First-principles data

Q: What does PBEsol give for rhombohedral W2GaCuO6 (space group R3, No. 146)?
A: The min. optical phonon freq. at Γ (imag. as negative) is -162.2 1/cm.

Q: What does CHGNet 0.3.0 (machine-learned potential) give for monoclinic NbYO4 (space group P2/c, No. 13)?
A: The min. optical phonon freq. at Γ (imag. as negative) is 119.8 1/cm.

Task: estimate the SevenNet-0 (machine-learned potential) result for tetragonal InAgAuPd (space group I-4m2, No. 119) (biaxial ε∥ = -2.4%, (100) plane).
Answer: min. optical phonon freq. at Γ (imag. as negative) 71.40 1/cm

Task: estimate the r2SCAN result for orthorhombic AlZnLa (space group Imm2, No. 44) (biaxial ε∥ = +2%, (001) plane).
Answer: min. optical phonon freq. at Γ (imag. as negative) 72.23 1/cm

Task: estimate the HSE06 result for rhombohedral NiPdF6 (space group R-3, No. 148).
Answer: min. optical phonon freq. at Γ (imag. as negative) 138.6 1/cm

Task: estimate the LDA result for KLi2Bi (space group Pmmn).
Answer: min. optical phonon freq. at Γ (imag. as negative) 56.36 1/cm

Task: estimate the r2SCAN result for MgMoO4 (space group P21/c).
Answer: min. optical phonon freq. at Γ (imag. as negative) 12.71 1/cm

Task: estimate the SevenNet-l3i5 (machine-learned potential) result for tetragonal In2Ni4Co2BC (space group I4/mmm, No. 139) (at the lattice parameters of Ir2Ni4In2BC).
Answer: min. optical phonon freq. at Γ (imag. as negative) -88.88 1/cm